Computed values

PBEsol predicts that TaNiSi (F-43m, #216) (under biaxial strain of -1% in the (001) plane) has a room-temperature resistivity of 59 micro-ohm cm.
OFR2 gives MgZn5S4Te2 (Cm) (remark: doubtful: it includes the strain energy of another functional's geometry) a formation energy from the elements of -0.8 eV per atom.
LDA predicts that ZrIrPtZn (I-4m2, #119) has a DOS within ~0.2 eV of EF of 0.318 states/eV per atom and an avg. Fermi velocity vF of 7.261 10⁵ m/s.
PBEsol gives Cd3S2Te (Imm2, #44) an average volume per atom of 28 A^3/atom.
LMBJ gives Ga2AlSb2As (Imm2, #44) a calculated smallest valence-to-conduction band gap at the same k-point of 1.262 eV.
r²SCAN predicts that Ca2OTe (P4/nmm, #129) has a second-order elastic constant C11 of 84.05 GPa, a second-order elastic constant C12 of 83.91 GPa, a second-order elastic constant C13 of 19.45 GPa, a second-order elastic constant C33 of 102.8 GPa and a second-order elastic constant C44 of 21.30 GPa.
PBEsol predicts that BaScP (P4/nmm) has a DOS within ~0.4 eV of EF of 1.042 states/eV per atom and a highest zone-center phonon frequency of the computed cell of 318.7 1/cm.
SCAN+rVV10 predicts that TaRh2Zn (I4/mmm) has an average volume per atom of 14 A^3/atom.
DD-PBE0 predicts that CdHOBr (P6_3mc, #186) has a calculated smallest valence-to-conduction band gap at the same k-point of 3.673 eV.
HSE06 gives MoNi2Ru (P4/mmm, #123) a calculated E_gap of 0.0 eV.
r²SCAN predicts that Mg3ZnHg2O6 (Pm, #6) has an average volume per atom of 12 A^3/atom.
MACE-MPA-0 (machine-learned potential) predicts that Ti2N (P-3m1) (remark: without LO-TO splitting) has a highest-frequency Γ mode without LO–TO splitting of 496 1/cm.
HISS gives TaNiTi2 (P4/mmm) a Debye temperature (elastic) of 391.9 K.
r²SCAN predicts that Ra3Sr3S2O4 (P-1) has a calculated E_gap of 2.6 eV.
MACE-MPA-0 (machine-learned potential) predicts that BaSr2Ga (P4/mmm, #123) has a softest optical mode frequency at q = 0 (negative if unstable) of 40.80 1/cm.
LDA gives Mg2Cd4S3Se3 (P3m1) (+1% biaxial strain in the (0001) plane) an average volume per atom of 26 A^3/atom.
MS1 gives palmierite-type Ba3Nb2O8 (biaxially strained by -3% in the (10-10) plane, cell otherwise fixed) a calculated smallest valence-to-conduction band gap at the same k-point of 5.409 eV.
RS-DDH gives Mg2Zn3Te5 (Imm2, #44) a calculated smallest valence-to-conduction band gap at the same k-point of 2.608 eV.
r2SCAN+SOC gives BeZnGe2P2As2 (P1, #1) (remark: doubtful: it includes the strain energy of another functional's geometry) a formation energy from the elements of -0.3 eV per atom.
rev-vdW-DF2 predicts that YGaCO (R-3m, #166) (uniaxial strain ε = -4.5% along [1-100]) has a calculated smallest valence-to-conduction band gap at the same k-point of 1.457 eV.
vdW-DF-cx gives Ta3Ir2NiZnAl2 (Amm2, #38) a formation energy from the elements of -0.5 eV per atom.
r²SCAN gives Ga4Sn2TeS (I-4, #82) (remark: without LO-TO splitting) a highest-frequency Γ mode without LO–TO splitting of 246 1/cm.
PET-OMat-S (machine-learned potential) gives Sc2ZrTiCu8 (I4/mmm) a G_VRH of 43.16 GPa, a modulus of elasticity (Hill average) of 114.9 GPa, a second-order elastic constant C11 of 214.8 GPa, a second-order elastic constant C12 of 34.09 GPa, a second-order elastic constant C13 of 87.31 GPa and a second-order elastic constant C33 of 177.6 GPa.
r²SCAN predicts that scheelite-type barium tungstate (under biaxial strain of +1% in the (001) plane) has a strain energy per atom of 1.123 meV atom⁻¹ and an avg. in-plane stress (+ = tension) of 1.054 GPa.